* amorphous In-Ga mixed oxide with a molar In-to-Ga ratio of 2:1, O atom (bonded to 3 In and 1 Ga at 1.90 to 2.44 Å), defect-free, quenched sample 1: r²SCAN (remark: such values missed their lab check; a learned potential made the glass) quadrupole coupling C_Q of ¹⁷O -2.63 MHz, field-gradient asymmetry η 0.88